Calculated properties

Compound & Symmetry & Case & Functional & Remark & Result \\
\hline
Rh$_{7}$Pd & Fm$\bar{3}$m & lithium replacing palladium, 1 in 4 & r2SCAN meta-GGA & - & cell parameter a 7.618 angstrom; average of the 12 shortest interatomic distances from the doping site 2.660 angstrom; atomic volume change ΔΩ/Ω$_{0}$ -0.736 % \\
wolframite-type MgWO$_{4}$ & - & indium replacing tungsten, 1 in 4 & r2SCAN meta-GGA & - & cell parameter a 4.660 angstrom; lattice constant b 5.767 angstrom; c-axis lattice parameter 5.064 angstrom; average of the 6 shortest interatomic distances from the doping site 2.142 angstrom; atomic volume change ΔΩ/Ω$_{0}$ 3.755 % \\
Fe$_{3}$CoNi & R3m & - & GGA-PBEsol & not the ground state & cell parameter a 2.456 angstrom; c-axis lattice parameter 30.51 angstrom; theoretical density 8.910 g/cc; mean nearest-neighbour distance 2.450 angstrom; smallest interatomic separation 2.440 angstrom \\
Hf$_{2}$FeIr$_{2}$CoGa$_{2}$ & P$\bar{4}$m2 & aluminum replacing gallium, 12.5% Al & GGA-PBEsol & - & cell parameter a 4.336 angstrom; c-axis lattice parameter 6.136 angstrom; average of the 8 shortest interatomic distances from the doping site 2.642 angstrom; atomic volume change ΔΩ/Ω$_{0}$ 0.006 % \\
chalcopyrite CuGaSe2 & I-42d & Au substituting for Cu, 1 in 10 & r2SCAN meta-GGA & - & cell parameter a 5.634 angstrom; c-axis lattice parameter 11.13 angstrom; average of the 4 shortest interatomic distances from the doping site 2.575 angstrom; atomic volume change ΔΩ/Ω$_{0}$ 1.213 % \\
AgAlS$_{2}$ & P3m1 & platinum replacing aluminum, 1 in 9 & r2SCAN meta-GGA & - & cell parameter a 3.522 angstrom; c-axis lattice parameter 6.860 angstrom; average of the 6 shortest interatomic distances from the doping site 2.441 angstrom; atomic volume change ΔΩ/Ω$_{0}$ 0.414 % \\
WRuCu2Al6 & C2 & Au substituting for Cu (14-fold site), 1 in 6 & r2SCAN meta-GGA & - & cell parameter a 4.313 angstrom; lattice constant b 15.08 angstrom; c-axis lattice parameter 4.346 angstrom; average of the 14 shortest interatomic distances from the doping site 2.874 angstrom; atomic volume change ΔΩ/Ω$_{0}$ 1.060 % \\
Cd$_{3}$ZnS$_{4}$ & P3m1 & copper replacing zinc (site 1 of 2), 1 in 6 & r2SCAN meta-GGA & - & cell parameter a 4.063 angstrom; c-axis lattice parameter 26.66 angstrom; average of the 4 shortest interatomic distances from the doping site 2.378 angstrom; atomic volume change ΔΩ/Ω$_{0}$ -0.344 % \\
Au$_{2}$Cu$_{3}$ & I4/mmm & - & r2SCAN meta-GGA & - & cell parameter a 3.104 angstrom; c-axis lattice parameter 14.47 angstrom; theoretical density 13.92 g/cc; mean nearest-neighbour distance 2.601 angstrom; smallest interatomic separation 2.514 angstrom \\
MnZn$_{2}$WO$_{6}$ & R3 & cadmium replacing manganese, 1 in 4 & r2SCAN meta-GGA & not the ground state & cell parameter a 5.247 angstrom; c-axis lattice parameter 14.04 angstrom; average of the 6 shortest interatomic distances from the doping site 2.265 angstrom; atomic volume change ΔΩ/Ω$_{0}$ 1.692 % \\
Ru5Rh7 & P2/m & Pd substituting for Rh (next to 5 Rh and 7 Ru), 1 in 14 & r2SCAN meta-GGA & - & cell parameter a 5.368 angstrom; lattice constant b 3.789 angstrom; c-axis lattice parameter 8.499 angstrom; average of the 12 shortest interatomic distances from the doping site 2.708 angstrom; atomic volume change ΔΩ/Ω$_{0}$ 0.322 % \\
O1-NiO$_{2}$ & - & phosphorus replacing oxygen, 1 in 18 & r2SCAN+D3(BJ) & - & cell parameter a 2.809 angstrom; average of the 3 shortest interatomic distances from the doping site 1.607 angstrom \\
CrMn2Si & Fm-3m & Co substituting for Mn, 1 in 16 & r2SCAN meta-GGA & - & cell parameter a 5.546 angstrom; average of the 8 shortest interatomic distances from the doping site 2.423 angstrom; atomic volume change ΔΩ/Ω$_{0}$ -0.165 % \\
CsLiGeF$_{6}$ & C2 & - & r2SCAN meta-GGA & - & cell parameter a 5.136 angstrom; lattice constant b 8.910 angstrom; c-axis lattice parameter 6.518 angstrom; theoretical density 3.635 g/cc; mean nearest-neighbour distance 1.963 angstrom; average distance d$_{avg}$ from Li to the 6 nearest atoms 2.026 angstrom \\
La$_{2}$Pd & R$\bar{3}$m & - & GGA-PBEsol & - & cell parameter a 4.392 angstrom; c-axis lattice parameter 15.98 angstrom; theoretical density 7.168 g/cc; mean nearest-neighbour distance 2.924 angstrom; average distance d$_{avg}$ from Pd to the 6 nearest atoms 2.924 angstrom \\
Co$_{3}$Pd$_{2}$ & P3m1 & iron replacing cobalt (site 6 of 6), 16.7% Fe & GGA-PBEsol & - & cell parameter a 2.621 angstrom; c-axis lattice parameter 20.83 angstrom; average of the 12 shortest interatomic distances from the doping site 2.627 angstrom; atomic volume change ΔΩ/Ω$_{0}$ 0.712 % \\